DFT results

We ran hybrid DFT (HSE06) on W_Zn-H complex near the a-Al₂O₃/a-InGaZn₄O₇ interface (6.9 Å into the amorphous InGaZn4O7 from interface 1) (remark: one site in one model; not checked against measurements) and found that its energy required to remove the H atom to a free neutral atom at fixed defect charge +4 is 1.93 eV, its energy required to remove the H atom to a free atom, with the Fermi level at the VBM of amorphous InGaZn₄O₇ is 4.38 eV, its dissociation energy for release of a free H atom, E_F at midgap of a-InGaZn₄O₇ is 3.15 eV and its binding energy of H relative to a free H atom (positive if bound), Fermi level at the CBM of amorphous InGaZn₄O₇ is 1.93 eV.
When N on O's site with added H near the interface of amorphous SiO2 on β-Ga2O3(-201) (3.1 Å into the β-Ga2O3 from interface 1) is calculated with hybrid DFT (HSE06) (remark: one site in one model; the passivant doesn't stay bonded at the defect; not checked against measurements), the energy required to remove the H atom to a free neutral atom at fixed defect charge +1 is 4.08 eV and the binding energy (positive if bound) relative to a free H atom (Fermi level at the VBM of β-Ga2O3) is 5.26 eV.
We ran HISS on oxygen vacancy with incorporated hydrogen near the interface between amorphous ZrO₂ and the amorphous Al₂O₃ beneath it (0.1 Å into the amorphous Al2O3 from interface 1) (remark: one site in one model; the defect moves or rebonds away from this site; a lower structure may be missing; the passivant doesn't stay bonded at the defect; a nearby site is lower; a lower state of another sort isn't counted; includes a wider rearrangement of the stack; not checked against measurements) and found that its energy required to remove the H atom to a free neutral atom at fixed defect charge +2 is 0.21 eV.
We ran HISS on N on O's site with added H near the interface of amorphous Al2O3 on amorphous InGaZnO4 (0.2 Å into the amorphous InGaZnO4 from interface 1) (remark: one site in one model; not checked against measurements) and found that its energy required to remove the H atom to a free neutral atom at fixed defect charge 0 is 4.45 eV and its binding energy of H relative to a free H atom (positive if bound), Fermi level at the CBM of amorphous InGaZnO₄ is 3.80 eV.